Relaxed structures from a DFT study of Cd on Al's site at the Al core of the 30° Shockley partial in AlSb (F-43m)

They can include metastable forms and reference structures, such as a clean host or a free molecule. Learned potentials proposed many of the starting structures, and made any amorphous part.

The defect in the dipole's cell (Al287CdSb288, charge +1), relaxed in r2SCAN:
576
Lattice="23.3494 -21.4254 1.0394 22.1577 21.4254 -0.9375 0 0 17.4789" pbc="T T T"
Sb 13.613 10.243 -0.393
Al 16.155 11.124 -0.264
Al 31.293 11.14 -0.334
Sb 18.732 6.681 -0.208
Sb 26.31 6.668 -0.169
Al 21.26 7.563 -0.171
Al 28.821 7.562 -0.222
Sb 21.23 10.237 -0.193
Sb 28.789 10.231 -0.238
Al 23.754 11.123 -0.185
Sb 16.185 13.806 -0.242
Sb 23.755 13.798 -0.154
Al 18.723 14.696 -0.167
Al 26.272 14.689 -0.185
Sb 23.868 3.105 -0.077
Al 18.804 4.01 -0.132
Al 26.379 3.996 -0.095
Sb 18.791 17.373 -0.085
Sb 26.299 17.364 -0.108
Al 21.33 18.282 -0.053
Sb 14.122 -0.488 0.137
Sb 21.493 -0.452 0.067
Al 24.004 0.434 0.056
Al 16.577 0.456 0.052
Al 14.143 -3.168 0.297
Al 29.248 -3.136 0.282
Sb 31.904 -7.579 0.436
Al 11.685 -6.866 0.494
Al 34.437 -6.638 0.541
Sb 11.713 -4.237 0.503
Sb 34.453 -3.935 0.45
Sb 9.136 -7.63 0.635
Al 6.643 -3.149 0.764
Al 37.016 -3.067 0.888
Sb 6.699 -0.457 0.92
Al 4.251 0.486 1.027
Sb 44.897 -0.462 1.141
Al 42.399 0.451 1.196
Sb 37.171 -0.393 1.284
Sb 4.612 3.141 1.309
Al 7.18 4.009 1.389
Sb 7.239 6.687 1.494
Al 37.577 4.084 1.591
Sb 37.621 6.745 1.642
Al 9.791 7.541 1.705
Sb 12.443 3.072 1.826
Sb 35.066 3.273 1.816
Al 32.566 7.66 1.833
Sb 32.56 10.311 1.843
Al 12.344 11.161 1.768
Sb 14.913 6.679 1.872
Sb 17.432 10.24 1.932
Sb 10.437 -0.669 1.99
Al 14.971 4.002 1.956
Al 30.149 4.013 2.034
Sb 22.527 6.671 2.024
Sb 30.087 6.688 1.958
Al 17.45 7.563 1.962
Al 25.047 7.557 2.016
Sb 25.012 10.23 1.997
Al 19.964 11.127 1.989
Al 27.529 11.117 1.956
Sb 19.98 13.804 2.019
Sb 27.52 13.788 1.983
Al 22.508 14.696 2.04
Sb 20.079 3.114 2.077
Sb 27.647 3.109 2.096
Al 22.6 3.999 2.097
Sb 22.563 17.373 2.124
Al 25.086 18.281 2.104
Sb 32.724 -0.458 2.191
Al 27.767 0.437 2.247
Al 22.924 -17.388 2.341
Sb 25.272 -0.464 2.257
Sb 17.737 -0.448 2.297
Al 12.822 0.446 2.253
Al 20.245 0.447 2.255
Sb 20.403 -18.296 2.372
Sb 22.994 -14.714 2.431
Al 25.522 -13.825 2.446
Sb 22.922 -4.018 2.385
Al 17.88 -3.12 2.406
Al 25.441 -3.134 2.398
Al 17.973 -13.799 2.492
Sb 17.976 -11.131 2.526
Sb 25.545 -11.149 2.481
Al 28.077 -10.267 2.533
Al 20.494 -10.247 2.479
Sb 20.468 -7.575 2.465
Sb 28.067 -7.589 2.508
Al 15.422 -6.699 2.547
Al 22.987 -6.691 2.453
Sb 15.379 -4.026 2.498
Sb 30.555 -4.022 2.502
Al 30.599 -6.7 2.593
Al 10.399 -3.283 2.614
Al 33.078 -3.089 2.56
Al 35.048 0.727 2.602
Sb 33.166 -11.188 2.696
Al 12.934 -10.275 2.673
Sb 12.921 -7.615 2.707
Sb 35.716 -7.567 2.752
Al 7.872 -6.755 2.835
Sb 7.885 -4.091 2.897
Al 38.264 -6.707 2.967
Sb 38.325 -4.024 3.042
Al 8.162 0.457 2.993
Al 40.888 -3.144 3.145
Sb 3.089 -0.462 3.22
Al 0.601 0.46 3.27
Sb 41.149 -0.472 3.357
Al 38.654 0.411 3.418
Sb 8.503 3.081 3.558
Sb 38.807 3.106 3.72
Al 36.367 7.62 3.847
Al 11.08 3.907 3.943
Sb 11.076 6.611 3.919
Al 33.868 4.19 4.015
Sb 33.829 6.828 4.002
Al 13.611 7.546 4.033
Sb 13.614 10.241 3.976
Al 31.299 11.159 4.045
Al 28.826 7.574 4.145
Sb 28.794 10.245 4.133
Al 16.153 11.127 4.104
Sb 16.178 13.811 4.122
Sb 16.258 3.112 4.182
Sb 31.429 3.113 4.202
Al 18.793 4 4.242
Sb 18.726 6.673 4.163
Sb 26.315 6.675 4.203
Al 21.255 7.561 4.2
Sb 21.231 10.236 4.177
Al 23.755 11.126 4.185
Sb 23.766 13.804 4.215
Al 18.717 14.693 4.205
Al 26.287 14.698 4.185
Sb 23.876 3.109 4.294
Al 26.385 4.002 4.273
Sb 18.779 17.371 4.29
Sb 26.341 17.377 4.261
Al 21.315 18.279 4.32
Sb 21.533 -0.454 4.437
Al 16.41 0.45 4.448
Al 24.033 0.44 4.434
Al 31.525 0.421 4.401
Sb 24.171 -18.289 4.518
Al 26.707 -17.385 4.54
Sb 29.028 -0.461 4.453
Al 19.152 -17.392 4.572
Sb 26.784 -14.709 4.634
Al 21.736 -13.819 4.623
Sb 24.258 -7.58 4.646
Sb 19.15 -4.017 4.589
Sb 26.728 -4.025 4.603
Al 21.66 -3.124 4.562
Sb 13.881 -0.468 4.562
Sb 19.217 -14.714 4.658
Al 29.323 -13.827 4.707
Sb 21.751 -11.142 4.661
Sb 29.36 -11.144 4.731
Al 24.276 -10.255 4.662
Al 16.721 -10.249 4.722
Sb 16.698 -7.581 4.715
Al 19.21 -6.688 4.653
Al 26.786 -6.7 4.679
Al 14.099 -3.137 4.672
Al 29.251 -3.127 4.651
Sb 14.215 -11.153 4.82
Sb 31.916 -7.563 4.799
Sb 34.483 -3.913 4.797
Al 31.901 -10.259 4.854
Al 11.624 -6.687 4.874
Al 34.449 -6.622 4.899
Sb 11.59 -3.992 4.888
Sb 9.126 -7.603 5.012
Al 6.709 -3.156 5.129
Al 37.071 -3.11 5.23
Sb 6.977 -0.474 5.233
Al 35.125 0.726 5.231
Al 4.449 0.455 5.362
Sb 44.842 -0.464 5.528
Sb 37.449 -0.475 5.635
Al 42.356 0.456 5.58
Sb 4.641 3.127 5.669
Al 7.198 4.001 5.739
Al 37.618 4.099 5.923
Sb 7.25 6.684 5.85
Sb 37.636 6.756 6.008
Sb 35.132 3.243 6.137
Al 9.797 7.543 6.066
Al 12.345 11.165 6.134
Sb 12.402 3.046 6.218
Sb 14.9 6.661 6.246
Al 32.575 7.642 6.206
Sb 32.564 10.297 6.215
Al 14.947 3.978 6.335
Sb 30.089 6.688 6.323
Al 17.44 7.554 6.331
Sb 17.428 10.233 6.298
Al 27.525 11.114 6.327
Sb 20.082 3.115 6.444
Al 30.152 4.014 6.365
Sb 22.526 6.673 6.393
Al 25.045 7.559 6.384
Sb 25.009 10.231 6.368
Al 19.961 11.122 6.359
Sb 19.981 13.801 6.387
Sb 27.513 13.784 6.361
Al 22.509 14.696 6.406
Sb 32.994 -0.384 6.54
Sb 27.652 3.109 6.465
Al 22.601 4.002 6.463
Sb 22.568 17.373 6.485
Al 25.092 18.287 6.461
Sb 17.758 -0.455 6.6
Sb 25.292 -0.459 6.642
Al 20.256 0.447 6.591
Al 27.796 0.439 6.627
Sb 20.398 -18.292 6.739
Al 22.921 -17.384 6.712
Sb 22.992 -14.709 6.8
Al 25.519 -13.813 6.817
Sb 25.55 -11.136 6.85
Sb 20.471 -7.57 6.841
Al 22.992 -6.687 6.826
Sb 15.379 -4.035 6.838
Sb 22.929 -4.014 6.761
Al 17.879 -3.125 6.761
Al 25.45 -3.13 6.771
Al 12.668 0.429 6.805
Al 17.988 -13.792 6.857
Sb 17.982 -11.124 6.899
Al 28.084 -10.253 6.904
Al 20.5 -10.242 6.851
Sb 28.084 -7.572 6.876
Al 15.426 -6.707 6.9
Sb 30.593 -3.992 6.86
Al 33.122 -3.046 6.904
Al 12.934 -10.283 7.001
Sb 12.924 -7.624 6.999
Al 30.619 -6.678 6.957
Sb 33.169 -11.185 7.062
Sb 35.714 -7.561 7.118
Al 7.863 -6.759 7.221
Al 10.373 -3.277 7.19
Al 38.266 -6.719 7.343
Sb 7.862 -4.101 7.308
Sb 38.327 -4.036 7.423
Al 40.886 -3.145 7.526
Sb 3.129 -0.454 7.516
Al 0.633 0.461 7.594
Al 8.003 0.485 7.55
Sb 10.371 -0.661 7.807
Sb 41.132 -0.469 7.767
Al 38.663 0.491 7.808
Sb 8.464 3.113 7.949
Sb 38.818 3.156 8.088
Al 36.371 7.636 8.208
Al 11.057 3.923 8.325
Al 33.865 4.097 8.326
Sb 11.066 6.622 8.291
Sb 13.612 10.245 8.344
Sb 33.858 6.758 8.356
Al 13.605 7.55 8.403
Al 31.29 11.145 8.41
Sb 16.277 3.113 8.549
Sb 18.73 6.684 8.532
Al 28.82 7.561 8.512
Sb 21.228 10.239 8.549
Sb 28.788 10.231 8.501
Al 16.156 11.12 8.473
Sb 16.186 13.801 8.492
Sb 31.407 3.142 8.567
Al 18.8 4.012 8.608
Al 26.381 4 8.637
Sb 26.308 6.671 8.571
Al 21.257 7.565 8.57
Al 23.752 11.125 8.556
Sb 23.753 13.8 8.588
Al 18.724 14.693 8.574
Al 26.271 14.691 8.557
Sb 26.297 17.365 8.635
Al 31.649 0.483 8.697
Sb 23.87 3.107 8.661
Sb 18.793 17.373 8.661
Al 21.334 18.281 8.689
Sb 21.493 -0.451 8.809
Sb 29.139 -0.451 8.799
Al 24.004 0.436 8.799
Al 16.572 0.457 8.792
Sb 24.179 -18.288 8.881
Al 19.177 -17.379 8.947
Al 26.716 -17.387 8.897
Al 21.648 -3.122 8.93
Sb 14.118 -0.488 8.876
Sb 19.224 -14.704 9.029
Sb 26.787 -14.711 8.994
Al 21.744 -13.812 8.995
Sb 21.76 -11.137 9.031
Al 24.284 -10.248 9.033
Sb 24.271 -7.573 9.015
Al 19.198 -6.684 9.023
Al 26.8 -6.689 9.047
Sb 19.134 -4.011 8.959
Sb 26.752 -4.011 8.971
Al 14.142 -3.168 9.037
Al 29.284 -3.123 9.014
Al 29.329 -13.837 9.07
Sb 29.361 -11.151 9.098
Al 16.712 -10.245 9.091
Sb 16.682 -7.575 9.088
Sb 14.194 -11.124 9.188
Al 31.9 -10.265 9.222
Sb 31.912 -7.567 9.169
Al 11.684 -6.865 9.234
Sb 11.711 -4.236 9.243
Sb 34.461 -3.926 9.166
Al 34.446 -6.637 9.273
Sb 9.134 -7.627 9.379
Al 6.642 -3.147 9.506
Al 37.036 -3.152 9.601
Sb 6.698 -0.455 9.664
Al 4.249 0.487 9.773
Sb 37.358 -0.473 9.945
Sb 44.914 -0.463 9.887
Al 42.424 0.457 9.942
Sb 4.61 3.142 10.05
Al 7.179 4.009 10.129
Sb 7.238 6.688 10.232
Al 37.647 4.112 10.31
Sb 37.631 6.766 10.374
Al 9.79 7.54 10.443
Al 35.11 0.727 10.495
Al 32.581 7.632 10.548
Al 12.342 11.16 10.506
Sb 12.442 3.072 10.565
Sb 35.114 3.329 10.555
Sb 14.912 6.68 10.611
Sb 32.567 10.289 10.571
Sb 10.436 -0.669 10.732
Al 14.969 4.003 10.696
Sb 30.092 6.688 10.69
Al 17.448 7.566 10.703
Sb 17.429 10.243 10.675
Sb 25.011 10.231 10.737
Al 19.962 11.128 10.731
Al 27.527 11.117 10.694
Sb 27.519 13.787 10.723
Sb 20.077 3.115 10.815
Sb 27.648 3.107 10.826
Al 22.597 4.001 10.832
Al 30.144 4.016 10.758
Sb 22.525 6.673 10.763
Al 25.044 7.559 10.755
Sb 19.977 13.805 10.764
Al 22.505 14.697 10.783
Al 25.084 18.282 10.847
Sb 22.56 17.373 10.869
Sb 25.307 -0.459 10.978
Sb 32.836 -0.451 11.007
Sb 17.733 -0.449 11.036
Al 12.821 0.447 10.993
Al 20.239 0.448 10.992
Al 27.816 0.437 10.953
Sb 20.411 -18.29 11.114
Al 22.932 -17.384 11.083
Sb 22.931 -4.013 11.121
Al 17.879 -3.121 11.145
Al 25.453 -3.13 11.132
Sb 22.998 -14.709 11.17
Al 17.99 -13.791 11.229
Al 25.527 -13.82 11.185
Sb 25.552 -11.142 11.22
Al 20.5 -10.241 11.217
Sb 20.473 -7.57 11.203
Sb 28.08 -7.578 11.247
Al 22.993 -6.686 11.19
Sb 15.378 -4.029 11.236
Sb 30.585 -4.005 11.242
Sb 17.981 -11.124 11.263
Al 28.084 -10.259 11.272
Al 15.421 -6.702 11.285
Al 30.616 -6.691 11.333
Al 33.133 -3.124 11.32
Sb 33.165 -11.188 11.434
Al 12.935 -10.28 11.407
Sb 12.921 -7.62 11.444
Al 10.399 -3.283 11.354
Sb 35.711 -7.566 11.493
Al 7.871 -6.753 11.577
Sb 7.884 -4.09 11.639
Al 38.266 -6.728 11.705
Al 8.162 0.458 11.735
Sb 38.325 -4.049 11.785
Al 40.88 -3.144 11.885
Sb 3.084 -0.462 11.966
Al 0.595 0.459 12.023
Sb 41.129 -0.463 12.084
Al 38.657 0.488 12.168
Sb 8.503 3.082 12.298
Sb 38.808 3.158 12.48
Al 36.374 7.616 12.591
Al 11.08 3.908 12.683
Sb 11.075 6.611 12.658
Sb 33.837 6.803 12.722
Sb 13.611 10.243 12.716
Al 33.824 4.16 12.781
Al 13.61 7.547 12.773
Al 16.151 11.131 12.848
Al 31.305 11.147 12.775
Sb 16.258 3.112 12.921
Sb 18.725 6.675 12.903
Sb 26.317 6.674 12.937
Al 21.254 7.561 12.94
Al 28.827 7.573 12.88
Sb 21.23 10.236 12.918
Sb 28.795 10.243 12.868
Al 23.755 11.126 12.925
Sb 16.171 13.816 12.873
Al 18.711 14.7 12.947
Al 26.287 14.697 12.924
Sb 23.874 3.108 13.026
Sb 31.39 3.127 12.952
Al 18.792 4 12.981
Al 26.382 4.001 13.005
Sb 23.766 13.803 12.955
Sb 18.766 17.379 13.037
Sb 26.341 17.376 13.001
Al 21.306 18.281 13.062
Sb 21.537 -0.454 13.164
Sb 29.046 -0.469 13.17
Al 16.41 0.449 13.188
Al 24.039 0.439 13.15
Al 31.531 0.46 13.186
Sb 24.169 -18.289 13.263
Al 19.169 -17.38 13.319
Al 26.706 -17.386 13.282
Sb 19.151 -4.017 13.325
Sb 26.732 -4.024 13.339
Al 21.661 -3.124 13.296
Sb 13.881 -0.469 13.302
Sb 19.222 -14.704 13.401
Sb 26.781 -14.711 13.375
Al 21.741 -13.814 13.363
Al 29.321 -13.83 13.447
Sb 21.754 -11.138 13.4
Al 24.278 -10.254 13.401
Sb 24.259 -7.578 13.384
Al 19.21 -6.688 13.39
Al 26.788 -6.701 13.416
Al 14.1 -3.138 13.41
Al 29.26 -3.138 13.393
Sb 29.357 -11.148 13.471
Al 16.721 -10.25 13.461
Sb 16.697 -7.582 13.453
Sb 31.91 -7.573 13.544
Sb 14.213 -11.155 13.557
Al 31.898 -10.267 13.594
Al 11.625 -6.692 13.611
Sb 11.591 -3.996 13.626
Sb 34.479 -3.933 13.573
Sb 9.129 -7.613 13.746
Al 34.445 -6.64 13.651
Al 6.709 -3.156 13.87
Al 37.073 -3.144 13.976
Sb 6.977 -0.474 13.974
Al 4.449 0.454 14.105
Sb 37.459 -0.518 14.296
Sb 44.809 -0.46 14.273
Al 42.309 0.453 14.339
Sb 4.641 3.126 14.409
Al 7.198 4 14.479
Sb 7.249 6.682 14.59
Al 37.616 4.143 14.702
Sb 37.647 6.792 14.761
Al 9.796 7.541 14.806
Cd 35.098 0.687 14.898
Sb 35.108 3.407 14.93
Al 32.581 7.629 14.943
Sb 32.566 10.287 14.945
Al 12.343 11.16 14.878
Sb 12.403 3.046 14.958
Sb 14.9 6.661 14.986
Sb 17.427 10.235 15.04
Al 14.948 3.978 15.074
Al 30.127 4.024 15.134
Sb 22.529 6.671 15.13
Sb 30.086 6.694 15.062
Al 17.44 7.555 15.072
Al 25.048 7.556 15.123
Sb 25.011 10.228 15.105
Al 19.961 11.124 15.098
Al 27.528 11.112 15.065
Sb 19.979 13.802 15.125
Sb 27.515 13.781 15.098
Al 22.508 14.697 15.145
Sb 20.084 3.114 15.181
Sb 27.635 3.106 15.199
Al 22.603 3.999 15.201
Sb 22.566 17.374 15.223
Al 25.09 18.286 15.199
Sb 17.762 -0.455 15.337
Al 20.262 0.446 15.324
Al 27.773 0.434 15.343
Sb 25.274 -0.463 15.361
Sb 32.719 -0.514 15.386
Sb 20.386 -18.296 15.491
Al 22.912 -17.39 15.456
Sb 22.984 -14.715 15.542
Sb 22.926 -4.015 15.497
Al 17.881 -3.126 15.499
Al 25.445 -3.133 15.506
Al 12.67 0.429 15.544
Al 17.998 -13.774 15.604
Al 25.512 -13.822 15.558
Sb 17.986 -11.111 15.641
Sb 25.538 -11.149 15.59
Al 28.071 -10.273 15.645
Al 20.503 -10.236 15.591
Sb 20.471 -7.566 15.58
Sb 28.059 -7.599 15.618
Al 15.426 -6.708 15.639
Al 22.991 -6.687 15.564
Sb 15.38 -4.036 15.577
Sb 30.545 -4.049 15.613
Al 12.935 -10.287 15.742
Sb 12.924 -7.627 15.738
Al 30.591 -6.721 15.705
Al 33.069 -3.136 15.687
Sb 33.166 -11.189 15.803
Sb 35.71 -7.569 15.869
Al 10.375 -3.278 15.929
Al 7.867 -6.764 15.956
Sb 7.865 -4.105 16.045
Al 38.256 -6.708 16.097
Sb 38.303 -4.026 16.196
Al 40.862 -3.137 16.272
Sb 3.12 -0.454 16.253
Al 0.621 0.459 16.331
Al 8.007 0.485 16.288
Sb 10.374 -0.662 16.545
Sb 41.05 -0.458 16.523
Al 38.541 0.463 16.594
Sb 8.466 3.113 16.688
Sb 38.785 3.138 16.849
Sb 11.067 6.622 17.031
Al 36.359 7.64 16.966
Al 11.058 3.923 17.064
Al 33.832 4.143 17.136
Sb 33.834 6.796 17.126
Al 13.606 7.549 17.143
Sb 16.28 3.112 17.288
Sb 31.383 3.135 17.311
Al 31.479 0.463 17.494
Sb 24.176 -18.291 17.621
Al 26.714 -17.39 17.637
Sb 29.006 -0.469 17.554
Al 19.144 -17.391 17.694
Sb 26.784 -14.715 17.734
Al 21.733 -13.821 17.738
Sb 19.134 -4.011 17.698
Sb 26.724 -4.028 17.712
Al 21.647 -3.123 17.668
Sb 19.214 -14.713 17.774
Al 29.327 -13.842 17.811
Sb 29.357 -11.158 17.839
Sb 21.752 -11.145 17.771
Al 24.275 -10.258 17.774
Al 16.71 -10.242 17.835
Sb 16.681 -7.573 17.829
Sb 24.257 -7.584 17.756
Al 19.197 -6.683 17.763
Al 26.783 -6.703 17.788
Sb 14.191 -11.12 17.933
Al 31.896 -10.272 17.965
